DFT results

## Ti2CoRuPt2Cu2 (space group No. 47), 2 + 2 superlattice
PBEsol results
Ru–neighbour distance averaged over the 12 closest atoms: 2.680 Å